{"formula": "CaIn5S8", "sg": "F-43m, #216", "xc": "r2SCAN+rVV10", "elastic stiffness constant C11 [GPa]": 67.9, "elastic stiffness constant C12 [GPa]": 60.4, "elastic stiffness constant C44 [GPa]": 17.7}